Task: estimate the ωB97M-V/SMD//B3LYP-D4 with no outer waters result for the [Ru(C6H5N3)2(H2O)4]³⁺ complex in water (octahedral, doublet, ligand bound by 2 ring N, protonated at ring N ×2; ligand, in any protonation state: benzotriazole).
Answer: lowest Wiberg bond order from Ru to the ligand's ring N 0.51, highest Wiberg bond order from Ru to the ligand's ring N 0.52, min. Ru–O(aqua) Wiberg bond order (WBO) 0.32 and WBI_max(Ru–OH₂) 0.36